First-principles data

LAK on r2SCAN geometries run on amorphous mixed oxide of indium, gallium and zinc in the atomic proportions 1:4:1, metal with a share of the trapped electrons at interstitial H (charge -1; with two electrons trapped on metals) (remark: such values missed their lab check, which had only other elements; a learned potential made the glass; some sites may ionize in a larger cell; some sites aren't minima in HSE06; most sites include a lasting rearrangement of the glass; most sites are probably less stable than at charge +1) finished: size of the quadrupole coupling C_Q of ¹¹⁵In (mean over 33 sites where that is In) = 313 MHz, size of the quadrupole coupling C_Q of ¹¹⁵In (lowest of 33 sites where that is In) = 133 MHz, size of the quadrupole coupling C_Q of ¹¹⁵In (highest of 33 sites where that is In) = 505 MHz, scatter (1σ) of the size of the quadrupole coupling C_Q of ¹¹⁵In (over 33 sites where that is In) = 83 MHz, size of the quadrupole coupling C_Q of ¹¹⁵In (mean over the 9 sites where it's bonded to 3 O) = 367 MHz, size of the quadrupole coupling C_Q of ¹¹⁵In (mean over the 16 sites where it's bonded to 4 O) = 311 MHz
r2SCAN run on amorphous InGaZnO4 (cooled at 3 K/ps), metal with a share of the trapped electrons at an O vacancy holding one H (charge -1; with two electrons trapped on metals) (remark: such values missed their lab check, which had only other elements; a learned potential made the glass; some sites may ionize in a larger cell; some sites include a lasting rearrangement of the glass; most sites are probably less stable than at charge +1) finished: size of the quadrupole coupling C_Q of ¹¹⁵In (mean over the 6 sites where it's bonded to 5 O) = 197 MHz